r²SCAN run on GaFeV₂ (space group No. 40), (1 1 0) facet, 5.6 Å film (remark: doubtful) finished: net magnetic moment = 0.33 μB per atom
HSE06 run on GaPtCoMn, thin film exposing the (110) face, about 8 Å thick, with Ni for the outermost Co finished: net magnetic moment = 1.37 μB per atom
r²SCAN+rVV10 run on Fe₅O₈ (space group No. 12), (1 1 0) facet, 4.8 Å film finished: net magnetic moment = 1.69 μB per atom
r²SCAN+rVV10 run on Ni₃Pt₂Y (space group No. 191) finished: net magnetic moment = 0.33 μB per atom
WC run on MnCu₂SiS₄ (space group No. 121), (1 0 0) facet, 10.6 Å film finished: net magnetic moment = 0.62 μB per atom
PBEsol run on GdNiAl (space group P-62m), (10-10) surface, 5.9 Å film finished: net magnetic moment = 2.41 μB per atom
HSE06 run on Mn2Hg5, (100) film, about 10 Å thick, with Au for the outermost Hg finished: net magnetic moment = 1.29 μB per atom
PBEsol run on NiPd₂, thin film exposing the (001) face, about 12 Å thick ({110} on the underlying cubic axes), with Pt for the outermost Pd finished: net magnetic moment = 0.55 μB per atom
HSE06 run on InRuO₄ (space group No. 13), (0 0 1) facet, 5.2 Å film (remark: not the ground state) finished: net magnetic moment = 0.17 μB per atom
r²SCAN run on Mn₂LuGe₂ (space group No. 139), (1 0 0) facet, 3.8 Å film finished: net magnetic moment = 1.58 μB per atom
PBEsol run on Mn₄PtPd₂Co₂ (space group No. 12) finished: net magnetic moment = 1.87 μB per atom
r²SCAN+rVV10 run on Al₂FeLiO₆ (space group No. 12) (remark: not the ground state) finished: net magnetic moment = 0.30 μB per atom